According to M08-HX, rhombohedral ordered In0.6Al0.4As0.2Sb0.8 [R3m, rhombohedral] (at 4.5 GPa) has a computed Eg^dir of 2.997 eV.